compound  symmetry  system  method  remark  total spin magnetic moment of the cell [μB]  largest local magnetic moment (spin contribution) [μB]
K3NaP2O6F2  P-3m1  neutral F vacancy, 42-atom cell  GGA-PBEsol  -  1  0.102
MgCdHgS3  Cm  neutral Hg vacancy (site 2 of 2), 24-atom cell  optB86b-vdW  doubtful: the moment doesn't fit the electron count, so bands are partly filled on this k-mesh  1.447  0.264
Cu2CoSnSe4  I-42m  V substituting for Sn, 1 in 4  r²SCAN  doubtful: the moment doesn't fit the electron count, so bands are partly filled on this k-mesh  1.207  2.333
Al2CaB2O7  R32  Cd replacing Al, substitution level 1/8  PBEsol+U  -  1  0.374